Calculated properties

1. silicon nitride wet-etch step in which aqueous H3O⁺ breaks the Si-N bond of the model cluster Si(NH2)F2-NH2 by acid hydrolysis, with 3 extra explicit water molecules and 1 M etchant, via an associative route other than the lowest route identified: LC-ωPBE-D3(BJ)/SMD//B3LYP-D4 (remark: this method missed its lab check; rough, as a constrained structure stands in for a saddle; ωB97M-V's Si-N barriers are far below those from measured etch rates) ΔG‡ at 25 °C (maximum rise in G from the reactants or any prior minimum) 78.1 kJ/mol
2. oxidative attack of H2O2 on the Al–Sb bond of the Al(OH)2(H2O)–SbH2 cluster model of AlSb in water, 1 M etchant, +3 explicit H2O, multi-step oxidation: ωB97M-V/SMD//B3LYP-D4 (remark: this method missed its lab check; the metal has fewer neighbors than in many solids, so may react far more easily than its film; the metal may hold too few waters; ωB97M-V's barriers on metals are below measured ones) ΔG‡ at 25 °C (maximum rise in G from the reactants or any prior minimum) 47.6 kJ/mol, log10 of the Eyring rate constant per bond (s⁻¹) at 25 °C and 1 M etchant 4.4
3. silicon nitride wet-etch step in which water, aided by HF, cleaves the Si-N bond of the model cluster Si(NHSiH3)2F-NHSiH3 in aqueous solution, with 3 extra explicit water molecules and 1 M etchant, via an associative route other than the lowest route identified: ωB97M-V/C-PCM//B3LYP-D4 (remark: this method missed its lab check; ωB97M-V's Si-N barriers are far below those from measured etch rates) ΔG‡ at 25 °C (maximum rise in G from the reactants or any prior minimum) 73.3 kJ/mol
4. the aqueous cleavage of the In-P bond of In(OH)2(H2O)-PH2 (a cluster model of InP) by OH⁻, 3 further explicit waters, etchant at 1 mol/L, an alternative to the lowest path found, hydrolysis: r²SCAN-D4/SMD//B3LYP-D4 (remark: this method missed its lab check; the metal has fewer neighbors than in many solids, so may react far more easily than its film; the metal may hold too few waters; ωB97M-V's barriers on metals are below measured ones) ΔG‡ at 25 °C (maximum rise in G from the reactants or any prior minimum) 111.9 kJ/mol